First-principles data

Fe2 Li3 Nb3 Os1 Sn3 (Imm2) was studied in N12-SX (remark: doubtful: it includes the strain energy of another functional's geometry), where its energy of mixing from LiNbFeSn and LiNbOsSn in the F-43m structure equals 8.118 meV/atom.